Crystal; Symmetry; Case; Theory; Remark; Result
Sc5Si2Se2; Cmce; -; r2SCAN; -; "TDDFT absorption depth at 30.4 nm 9.3 nm; TDDFT absorption depth at 58.4 nm 45.6 nm; reflectivity at 30.4 nm (TDDFT) 2.13 %; reflectivity at 58.4 nm (TDDFT) 3.9 %; α⁻¹(30.4 nm)/α⁻¹(58.4 nm) 0.204"
beryllium cadmium tin phosphide (BeCdSn2P4); I-4; (103) surface plane; r2SCAN+rVV10; may be polar; E_surf 0.98 J m-2
GaTeCl; Pnnm; -; HSE06; -; computed minimum direct band gap 2.97 eV
titanium niobium carbide (TiNbC2); R-3m; -; phonons alone in r2SCAN, at 300 K; -; "electron mean free path λ at 300 K (r2SCAN, with any SOC correction) 5.6 nm; ρph(300 K) from r2SCAN with any SOC correction 18.84 micro-ohm cm"
ScCu2Si2; I4/mmm; -; r2SCAN; -; bulk modulus K 132 GPa
Sc8C2N3; C2/m; -; r2SCAN; -; "r2SCAN-calculated λ × mean-squared phonon energy 316 meV²; ω_log (r2SCAN) 38.1 meV"
zirconium tin oxide (ZrSnO4); P2/c; -; PBEsol; -; "modulus of elasticity in shear 72 GPa; Young's modulus 189 GPa"
ZrTi5N4; C2/m; -; r2SCAN; -; "absolute ratio of negative- to positive-Grüneisen mode contributions to thermal expansion at 300 K, calculated with r²SCAN 0.00 %; mean linear thermal expansion coefficient at 300 K within the full quasi-harmonic approximation (r2SCAN) 6.4 ppm/K"
rubidium sodium cobalt oxide (RbNaCoO3); C2/c; -; r2SCAN+U; -; formation energy per atom -1.39 eV per atom
In3AsS2; Immm; -; Meep, on r2SCAN; -; "photomask dense-line image contrast 92.8 %; two-pitch best-focus delta of the mask 11.8 nm"
BaNi2P2; I4/mmm; -; r2SCAN; -; formation energy per atom -0.89 eV per atom
calcium thallium oxide (Ca7Tl3O2); Cmmm; -; vdW-DF-cx; -; formation energy per atom -1.32 eV per atom